Simulation summary

Calculations on wurtzite AlN with Zr on 18.8% of the cation sites and compensating vacancies on 6.25% of the cation sites (stress-free, one quasi-random Al36Zr9N48 cell, uniform polarization reversal through the layered hexagonal structure) with r²SCAN (remark: not checked against measurements) yield an energy barrier for polarization reversal of 119.9 meV per formula unit, an energy of the switched state relative to the initial state, with the dopant sites unchanged of 5.6 meV per formula unit and a ½ΔP on switching, c-axis component of 109.5 μC/cm2.
With GGA-PBEsol, we obtain for the noncentrosymmetric orthorhombic Pca2₁ polymorph of HfO2 ((011) film at 0% biaxial strain, uniform polarization reversal through the tetragonal structure) (remark: not checked against measurements) an energy barrier for polarization reversal of 82.1 meV per formula unit and a ½ΔP on switching, c-axis component of 54.4 μC/cm2.
With GGA-PBEsol, we obtain for Si-doped polar orthorhombic HfO2 (Pca2₁) with Si on 6.25% of cation sites ((111) film at 0% biaxial strain, one quasi-random Hf30Si2O64 cell, lowest unconstrained path found for polarization reversal in 32 formula units) (remark: not checked against measurements) an energy barrier for polarization reversal of 25.0 meV per formula unit.
With r2SCAN+rVV10, we obtain for wurtzite Al0.67Sc0.33N with Be on 6.25% of the cation sites and compensating vacancies on 2.08% of the N sites (stress-free, one quasi-random Al29Sc16Be3N47 cell, lowest unconstrained path found for polarization reversal in 48 formula units) (remark: not checked against measurements) an energy barrier for polarization reversal of 53.7 meV per formula unit.
With r2SCAN+rVV10, we obtain for polar orthorhombic Hf0.5Zr0.5O2 with both Sn substitution (6.25% of cation sites) and uncompensated O-site vacancies (1.56% of O sites) (stress-free, one quasi-random Hf15Zr15Sn2O63 cell, lowest unconstrained path found for polarization reversal in 32 formula units) (remark: not checked against measurements; may be too low; the saddle is unconfirmed; a path that begins at a vacancy wasn't tried) an energy barrier for polarization reversal of 74.5 meV per formula unit.
Calculations on wurtzite GaN doped with 16.7% La on the cation sites ((0001) film at +1% biaxial strain, one quasi-random Ga40La8N48 cell, lowest unconstrained path found for polarization reversal in 48 formula units) with GGA-PBEsol (remark: not checked against measurements) yield an energy barrier for polarization reversal of 61.9 meV per formula unit.
With r²SCAN, we obtain for wurtzite AlN with Y on 33.3% of the cation sites (stress-free, one quasi-random Al32Y16N48 cell, lowest unconstrained path found for polarization reversal in 48 formula units) (remark: not checked against measurements) an energy barrier for polarization reversal of 23.8 meV per formula unit.
Calculations on wurtzite Ga0.75Sc0.25N with Y on 8.33% of the cation sites (stress-free, one quasi-random Ga32Sc12Y4N48 cell, uniform polarization reversal through the layered hexagonal structure) with r2SCAN+rVV10 (remark: not checked against measurements) yield an energy barrier for polarization reversal of 219.8 meV per formula unit and an energy of the switched state relative to the initial state, with the dopant sites unchanged of 9.3 meV per formula unit.
With r2SCAN+rVV10, we obtain for Mg-doped polar orthorhombic HfO2 (Pca2₁) with Mg on 3.12% of cation sites and charge-compensating vacancies on 1.56% of O sites ((111) film at 0% biaxial strain, one quasi-random Hf31MgO63 cell, lowest unconstrained path found for polarization reversal in 32 formula units) (remark: not checked against measurements) an energy barrier for polarization reversal of 46.3 meV per formula unit.
Calculations on wurtzite Al0.67Sc0.33N co-doped with Ti on 2.08% of cation sites and C on 2.08% of anion sites (stress-free, one quasi-random Al31Sc16TiCN47 cell, uniform polarization reversal through the layered hexagonal structure) with GGA-PBEsol (remark: not checked against measurements) yield an energy barrier for polarization reversal of 46.8 meV per formula unit, an energy of the switched state relative to the initial state, with the dopant sites unchanged of 1.9 meV per formula unit and a ½ΔP on switching, c-axis component of 105.6 μC/cm2.
With r2SCAN+rVV10, we obtain for wurtzite AlN alloyed with Zn and Ti at 8.33% and 8.33% of the cation sites, respectively (stress-free, one quasi-random Al40Zn4Ti4N48 cell, lowest unconstrained path found for polarization reversal in 48 formula units) (remark: not checked against measurements) an energy barrier for polarization reversal of 81.0 meV per formula unit.
Calculations on Al-doped polar orthorhombic ZrO2 (Pca2₁) with Al on 12.5% of cation sites and charge-compensating vacancies on 3.12% of O sites (stress-free, one quasi-random Zr28Al4O62 cell, lowest unconstrained path found for polarization reversal in 32 formula units) with r2SCAN+rVV10 (remark: not checked against measurements; the polar phase is strongly distorted) yield an energy barrier for polarization reversal of 91.0 meV per formula unit.
Calculations on polar orthorhombic (Pca21) ZrO2 with Al on 6.25% of the cation sites, Ce on 3.12% of the cation sites and compensating vacancies on 1.56% of the O sites (stress-free, one quasi-random Zr29Al2CeO63 cell, uniform polarization reversal through the tetragonal structure) with HSE06 on r2SCAN+rVV10 geometries (remark: not checked against measurements) yield an energy barrier for polarization reversal of 16.6 meV per formula unit.
With GGA-PBEsol, we obtain for Sc-doped polar orthorhombic Hf0.5Zr0.5O2 (Pca2₁) with Sc on 6.25% of cation sites and charge-compensating vacancies on 1.56% of O sites ((111) film at +1% biaxial strain, one quasi-random Hf15Zr15Sc2O63 cell, uniform polarization reversal with oxygen crossing the cation planes, through Pbcm) (remark: not checked against measurements) an energy barrier for polarization reversal of 155.8 meV per formula unit, an energy of the switched state relative to the initial state, with the dopant sites unchanged of -0.9 meV per formula unit and a ½ΔP on switching, c-axis component of 67.7 μC/cm2.
Calculations on wurtzite GaN with B on 8.33% of the cation sites ((0001) film at -2% biaxial strain, one quasi-random Ga44B4N48 cell, uniform polarization reversal through the layered hexagonal structure) with r2SCAN+rVV10 (remark: not checked against measurements) yield an energy barrier for polarization reversal of 555.7 meV per formula unit and an energy of the switched state relative to the initial state, with the dopant sites unchanged of -0.1 meV per formula unit.
Calculations on polar orthorhombic (Pca21) Hf0.5Zr0.5O2 with Ga on 6.25% of the cation sites and compensating vacancies on 1.56% of the O sites ((001) film at -1% biaxial strain, one quasi-random Hf15Zr15Ga2O63 cell, uniform polarization reversal through the tetragonal structure) with DFT-LDA (remark: not checked against measurements) yield an energy barrier for polarization reversal of 48.5 meV per formula unit, an energy of the switched state relative to the initial state, with the dopant sites unchanged of 39.2 meV per formula unit and a ½ΔP on switching, c-axis component of 50.8 μC/cm2.
With HSE06 on r2SCAN+rVV10 geometries, we obtain for polar orthorhombic (Pca21) Hf0.5Zr0.5O2 with Mg on 3.12% of the cation sites and compensating vacancies on 1.56% of the O sites (stress-free, one quasi-random Zr16Hf15MgO63 cell, uniform polarization reversal through the tetragonal structure) (remark: not checked against measurements) an energy barrier for polarization reversal of 46.4 meV per formula unit.
With DFT-LDA, we obtain for O-deficient orthorhombic Pca2_1 ZrO2 with uncompensated vacancies on 1.56% of the O sites (stress-free, Zr32O63 cell, uniform polarization reversal with oxygen crossing the cation planes, through Pbcm) (remark: not checked against measurements) an energy barrier for polarization reversal of 116.8 meV per formula unit, an energy of the switched state relative to the initial state, with the dopant sites unchanged of 0.2 meV per formula unit and a ½ΔP on switching, c-axis component of 64.9 μC/cm2.
Calculations on La,Si-codoped polar orthorhombic (Pca2_1) ZrO2 with La on 6.25% and Si on 3.12% of the cation sites and compensating vacancies on 1.56% of the O sites (stress-free, one quasi-random Zr29La2SiO63 cell, lowest unconstrained path found for polarization reversal in 32 formula units) with r2SCAN+rVV10 (remark: not checked against measurements; its saddle is one of uniform reversal) yield an energy barrier for polarization reversal of 29.8 meV per formula unit.
Calculations on polar orthorhombic (Pca21) HfO2 with Sn on 3.12% of the cation sites (stress-free, one quasi-random Hf31SnO64 cell, uniform polarization reversal with the polar and spacer layers swapping roles) with GGA-PBEsol (remark: not checked against measurements) yield an energy barrier for polarization reversal of 79.7 meV per formula unit, an energy of the switched state relative to the initial state, with the dopant sites unchanged of -0.1 meV per formula unit and a ½ΔP on switching, c-axis component of 53.7 μC/cm2.
With r²SCAN, we obtain for wurtzite Al0.75Sc0.25N doped with 8.33% La on the cation sites ((0001) film at 0% biaxial strain, one quasi-random Al32Sc12La4N48 cell, uniform polarization reversal through the layered hexagonal structure) (remark: not checked against measurements) an energy barrier for polarization reversal of 347.3 meV per formula unit, an energy of the switched state relative to the initial state, with the dopant sites unchanged of 22.1 meV per formula unit and a ½ΔP on switching, c-axis component of 110.8 μC/cm2.
With r2SCAN+rVV10, we obtain for aluminum-substituted HfO2 in the ferroelectric o-phase (Pca21) with a cation doping level of 6.25%, a compensating vacancy concentration of 1.56% of O sites and sequential dopant filling of adjacent (001) cation layers (stress-free, Hf30Al2O63 cell, uniform polarization reversal with the polar and spacer layers swapping roles) (remark: not checked against measurements; another path to the same state is lower) an energy barrier for polarization reversal of 76.4 meV per formula unit.
Calculations on wurtzite GaN doped with 33.3% Lu on the cation sites (stress-free, one quasi-random Ga32Lu16N48 cell, uniform polarization reversal through the layered hexagonal structure) with GGA-PBEsol (remark: not checked against measurements) yield an energy barrier for polarization reversal of 217.5 meV per formula unit, an energy of the switched state relative to the initial state, with the dopant sites unchanged of 1.4 meV per formula unit and a ½ΔP on switching, c-axis component of 111.7 μC/cm2.
With r²SCAN, we obtain for polar orthorhombic (Pca21) Hf0.5Zr0.5O2 with Zn on 6.25% of the cation sites and compensating vacancies on 3.12% of the O sites (stress-free, one quasi-random Hf15Zr15Zn2O62 cell, lowest unconstrained path found for polarization reversal in 32 formula units) (remark: not checked against measurements) an energy barrier for polarization reversal of 25.6 meV per formula unit.